GGA-PBEsol gives AlMgSi (P4/nmm, no. 129) a lowest zone-centre optic mode frequency (negative when imaginary) of 128.2 cm^-1.
MACE-MPA-0 (machine-learned potential) gives PbAsO₃ (Fm-3m, no. 225) (under 8 GPa) a lowest zone-centre optic mode frequency (negative when imaginary) of -130.4 cm^-1.
PET-OMat-S (machine-learned potential) predicts that LaBa₂SbO₆ (R-3, no. 148) (-2% equibiaxial strain in (0001)) has a lowest zone-centre optic mode frequency (negative when imaginary) of -56.45 cm^-1.
MACE-MPA-0 (machine-learned potential) predicts that SnMgN₂ (P3m1, no. 156) (under 16 GPa) has a lowest zone-centre optic mode frequency (negative when imaginary) of 124.7 cm^-1.
rigid-ion Morse (force field) gives Ba2CaSn3O9 (P4/mmm) a lowest zone-centre optic mode frequency (negative when imaginary) of -47.91 cm^-1.
GGA-PBE predicts that TiOSe (F-43m, no. 216) has a lowest zone-centre optic mode frequency (negative when imaginary) of -166.7 cm^-1.
GGA-PBE predicts that alpha-NiS (P6₃/mmc, no. 194) (under biaxial strain of +3.6% in the (0001) plane, other dimensions fixed) has a lowest zone-centre optic mode frequency (negative when imaginary) of 25.11 cm^-1.
PET-OMAD-S (machine-learned potential) gives PdAgKBr₄ (Pmmm, no. 47) a lowest zone-centre optic mode frequency (negative when imaginary) of -30.04 cm^-1.
r²SCAN gives a sheet of CdF2 (+0.8% uniaxial strain along a shortest lattice vector) a lowest zone-centre optic mode frequency (negative when imaginary) of 256.0 cm^-1.
MACE-MPA-0 (machine-learned potential) gives Sn₅Si₇ (P3m1, no. 156) a lowest zone-centre optic mode frequency (negative when imaginary) of 34.10 cm^-1.
r²SCAN gives fluorite-type CoSi₂ (Fm-3m, no. 225) (-3% uniaxial strain parallel to [111]) a lowest zone-centre optic mode frequency (negative when imaginary) of 343.1 cm^-1.
MACE-MPA-0 (machine-learned potential) gives CdNa₂SiO₄ (C222₁, no. 20) a lowest zone-centre optic mode frequency (negative when imaginary) of 46.20 cm^-1.
GGA-PBE predicts that Sr2ZrHfO6 (P4mm) has a lowest zone-centre optic mode frequency (negative when imaginary) of 43.73 cm^-1.
SevenNet-l3i5 (machine-learned potential) predicts that NiCo₂MoSi₈ (R3m, no. 160) has a lowest zone-centre optic mode frequency (negative when imaginary) of 77.94 cm^-1.
Stillinger-Weber (force field) gives Cd₅S₂Se₂Te (I-4m2, no. 119) (-4.5% axial strain along [001] at fixed cross-section) a lowest zone-centre optic mode frequency (negative when imaginary) of 54.97 cm^-1.
GGA-PBEsol gives LiScSTe (Pmm2) (-2% biaxial strain in the (001) plane) a lowest zone-centre optic mode frequency (negative when imaginary) of 87.44 cm^-1.
r²SCAN predicts that Ga4P2AsSb (Pm) has a lowest zone-centre optic mode frequency (negative when imaginary) of 49.32 cm^-1.
GGA-PBEsol predicts that ZrGeSiN4 (Cm) has a lowest zone-centre optic mode frequency (negative when imaginary) of -47.59 cm^-1.
MACE-MPA-0 (machine-learned potential) predicts that NiWTi₂Si₄ (Pm, no. 6) has a lowest zone-centre optic mode frequency (negative when imaginary) of 102.5 cm^-1.
GGA-PBEsol gives ordered Ge₀.₂₅Si₀.₇₅O₂ (Immm, no. 71) (+1.5% equibiaxial strain in (010)) a lowest zone-centre optic mode frequency (negative when imaginary) of 207.2 cm^-1.
r²SCAN gives TaVC₂ (P4/mmm, no. 123) a lowest zone-centre optic mode frequency (negative when imaginary) of 199.9 cm^-1.
GGA-PBEsol gives CrHfN₂ (P-6m2, no. 187) a lowest zone-centre optic mode frequency (negative when imaginary) of 83.45 cm^-1.
GGA-PBE predicts that TlSr₂AsI₂ (P-6m2, no. 187) (+0.75% equibiaxial strain in (0001)) has a lowest zone-centre optic mode frequency (negative when imaginary) of 30.55 cm^-1.
PBEsol+D3(BJ) gives ordered InP₀.₅Sb₀.₅ (P-4m2, no. 115) a lowest zone-centre optic mode frequency (negative when imaginary) of 43.37 cm^-1.
GGA-PBEsol gives YInN2 (R-3m) a lowest zone-centre optic mode frequency (negative when imaginary) of 108.5 cm^-1, a mean clamped-ion dielectric constant of 8.817 and a direction-averaged n(0) of 2.969.
GGA-PBE predicts that Ga₄C (R-3m, no. 166) has a lowest zone-centre optic mode frequency (negative when imaginary) of -58.22 cm^-1.
GGA-PBE gives Mg3ZnO4 (Pm-3m) (+2% biaxial strain in the (001) plane) a lowest zone-centre optic mode frequency (negative when imaginary) of 161.8 cm^-1.
PET-MAD-S 1.6 (machine-learned potential) gives YSc2InN4 (I4/mmm) (+1.5% uniaxial strain along [100]) a lowest zone-centre optic mode frequency (negative when imaginary) of 144.3 cm^-1.
PET-MAD-S 1.6 (machine-learned potential) gives In₂S₃ (R-3c, no. 167) a lowest zone-centre optic mode frequency (negative when imaginary) of 63.43 cm^-1.
SevenNet-0 (machine-learned potential) gives Pb₃S₂Se (P-3m1, no. 164) (+0.75% uniaxial strain parallel to [0001]) a lowest zone-centre optic mode frequency (negative when imaginary) of 32.43 cm^-1.
PET-OMAD-S (machine-learned potential) predicts that Si₃Sb₄ (P6₃/m, no. 176) has a lowest zone-centre optic mode frequency (negative when imaginary) of -32.44 cm^-1.
PET-OMAD-S (machine-learned potential) predicts that HgPbSTe (R3m) has a lowest zone-centre optic mode frequency (negative when imaginary) of 64.44 cm^-1.